Formula & Space group & Functional & Remark & Energy of mixing from SrPo and SrS in the Fm-3m structure [meV/atom] \\
\hline
Po$_3$SSr$_4$ & No. 221 & DFT-r2SCAN & doubtful: the cell and its end members may not have kept one structure & 101.9 \\